clean Si(111)-2×2 with adatoms, band of the Si-Si stretch of SiH2 bonded to two Si (mixed with the Si-Si stretch of SiH3 bonded to Si; one mode per cell) at the reacting site after the step Si2H6(g) → Si2H5* + H* (at an adatom and the nearest rest atom (bare Si and bare Si)), 1.5 nm² cell by DFT-PBEsol (remark: not checked against measurements; the product may have lower forms) → surface-normal component of the infrared intensity per cell 1.3 km/mol
amorphous SiO₂ slab bearing 4.1 OH per square nanometer of surface, band of the rock of CH3 bonded to C (2 modes per cell) at the reacting site after the step O-H* + SiMe3(NEt2) → O-SiMe2(NEt2)* + CH4, 1.5 nm² cell by rev-vdW-DF2 (remark: not checked against measurements; one small patch, and a learned potential made the glass; the product may have lower forms) → surface-normal component of the infrared intensity per cell 15 km/mol
Mo(110) with no preadsorbed species, band of the torsion of CH3 bonded to three Mo (one mode per cell) at the reacting site after the step InMe3 → InMe2* + Me*, 1.1 nm² cell by rev-vdW-DF2 (remark: not checked against measurements; the product may have lower forms) → surface-normal component of the infrared intensity per cell 0.8 km/mol
hydroxylated m-HfO₂(1̄11) with 2.3 terminal and 2.3 bridging OH groups per nm², band of the antisymmetric deformation of CH3 bonded to Al and Hf (the lower in wavenumber of 2 such; one mode per cell) at the reacting site after the step O-H* + AlMe3 → O-AlMe2* + CH4, 1.3 nm² cell by DFT-PBEsol (remark: not checked against measurements; the product may have lower forms) → surface-normal component of the infrared intensity per cell 0.0 km/mol
β-phase Si₃N₄ (0001) surface with areal densities of 6.0 NH₂/nm² and 6.0 NH/nm², band of the antisymmetric C-H stretch of CH3 bonded to N (the higher in wavenumber of 2 such; one mode per cell) at the reacting site before the step N-Hf(NH2)(NEtMe)2* + NH3 → N-Hf(NH2)2(NEtMe)* + HNEtMe (earlier: Hf(NEtMe)4 binds at N-H and loses NEtMe as HNEtMe, then NH3 replaces the grafted group's NEtMe with NH2, releasing HNEtMe), 1.5 nm² cell by DFT-PBEsol (remark: not checked against measurements; rough, from few k-points) → I_IR per cell (in-plane, x + y) 16 km/mol
amorphous InGaZnO₄ slab bearing 6.9 OH per square nanometer of surface, band of the antisymmetric N-C stretch of CH2 bonded to C and N (mixed with the rock of CH3 bonded to C; one mode per cell) at the reacting site before the step O-H* + O-SiH2(NEt2)* → (O)2SiH2* + HNEt2 (earlier: SiH2(NEt2)2 binds at O-H and loses NEt2 as HNEt2), 1.2 nm² cell by DFT-PBEsol (remark: not checked against measurements; one small patch, and a learned potential made the glass) → surface-normal component of the infrared intensity per cell 1.1 km/mol
otherwise hydrogen-covered germanium (110) face, band of the Ge-H stretch of GeH bonded to three Ge (one mode per cell) beside the reacting site before the step GeH4(g) → GeH3* + H* (at two bonded surface atoms (bare Ge and bare Ge)), 1.4 nm² cell by DFT-PBEsol (remark: not checked against measurements) → surface-normal component of the infrared intensity per cell 14 km/mol